DFT results

According to ωB97M-V//ωB97X-D3(BJ), the dissociation of RhH(PF3)2⁻ into Rh(PF3)2 and H⁻ in the gas phase (remark: not checked against measurements) has a fragmentation energy at 0 K of 3.72 eV.
At the GGA-PBEsol level, Mg-doped wurtzite ZnO with Mg on 50% of cation sites ((0001) film at 0% biaxial strain, one quasi-random Zn24Mg24O48 cell, uniform polarization reversal through the layered hexagonal structure) (remark: the same calculation in r2SCAN+rVV10 missed its lab check; real films switch at far lower fields) shows an ideal coercive field from the steepest point of the switching energy profile, forward of 21.0 MV/cm and an intrinsic coercive field from max. dE/dP along the path, backward switching of 21.1 MV/cm.
At the r²SCAN+rVV10 level, the antipolar Pbca phase of ZrO2 with 6.25% Sn substitution on the cation sublattice (stress-free, one quasi-random Zr30Sn2O64 cell) (remark: not checked against measurements) shows a short lattice constant of the pseudocubic cell of 5.030 Å, an intermediate pseudocubic lattice parameter of 5.081 Å and a largest pseudocubic lattice parameter of 5.255 Å.
At the r²SCAN+rVV10 with HSE06 band edges level, Er on Sn's site in alpha-SnO (P4/nmm) (remark: a further charge may be stable; this method missed its lab check) shows a highest thermodynamically stable charge state of 1 e and a lowest stable charge state of 0.00 e.
At the r²SCAN+rVV10 level, the reaction ScBr* + F* + SiBr4(g) → ScBr2* + SiFBr3(g) at a top Sc atom (originally bonded to 5 F) on ScF3(100) at its fivefold site (1.62 nm² cell) (remark: not checked against measurements; a state may be metastable) shows a reaction energy of the ligand's uptake of -0.53 eV.
At the rev-vdW-DF2//r²SCAN+rVV10 level, the reaction Hacac → acac* + H* (by O-H scission, opening one of the surface's Si-Si bonds; Hacac = acetylacetone (enol)) on Si(100)-(2×1) with H-Si-Si-H surface dimers (one H per dimer atom) (1.18 nm² cell) (remark: r2SCAN+rVV10 missed its lab check on barriers; the saddle may be that of another motion) shows an activation barrier from the adsorbed state of 1.25 eV and a transition-state energy referenced to the reactants at infinite separation of 0.89 eV.
At the PBE0-D3(BJ) level, gaseous Ni(CO)4 shows a Ni-C internuclear separation (center-ligand) of 1.805 Å, a q_IAO of the central Ni of 0.69 e and a q_Bader(Ni), central atom of 0.49 e.
According to GGA-PBEsol, one adsorbed O atom on an Cu(100) substrate (remark: not checked against measurements) has an E_b of the adatom relative to the free atom (negative = bound) of -5.500 eV.
At the CCSD(T)//ωB97X-D3(BJ) level, the gas-phase dissociative electron attachment e⁻ + NtBu → (CH3)2CN⁻ + CH3 (parent molecule: tert-butylnitrene) (remark: not checked against measurements) shows a 0 K thermochemical threshold energy of 0.22 eV.
At the ωB97X-D3(BJ) level, gaseous Ti(CH3)2Cl2 shows an electric dipole magnitude of 2.15 D.
According to transition-state theory on rev-vdW-DF2//r²SCAN+rVV10, dichlorobis(cyclopentadienyl)hafnium adsorbed on a full inhibitor layer of acetylacetone (enol) (bound by Hacac → C5H7O2* + ½ H2; 2.7 per nm²), less one molecule per cell, on clean tungsten (110) surface (1.48 nm² cell) (remark: not checked against measurements; with estimated vibrations) has an activation energy for molecular desorption from the Arrhenius equation at 250 °C of 1.74 eV, a log10 of the molecular desorption rate constant in s⁻¹ at 150 °C of -2.0, a log10 of the molecular desorption rate constant in s⁻¹ at 250 °C of 2.0 and a log10 of the molecular desorption rate constant in s⁻¹ at 350 °C of 4.6.
At the r²SCAN+rVV10 level, an α-PbO2-type TiO2 supercell (16 formula units) containing 2 B on the Ti sublattice and 1 oxygen vacancy (lowest arrangement found, stress-free, space group P1) (remark: not checked against measurements; the α-PbO2-type cell's phonons weren't tested) shows a shortest lattice parameter of 4.584 Å, an intermediate unit-cell dimension of 4.847 Å, a maximum lattice parameter of 5.465 Å, a V per formula unit of 30.35 Å³ and a largest deviation of an atom from its ideal position of 1.12 Å.